[HSE06 hybrid DFT] monoclinic Li2LaRhO4 (space group P2/m, no. 10): calculated VBM–CBM gap = 2.91 eV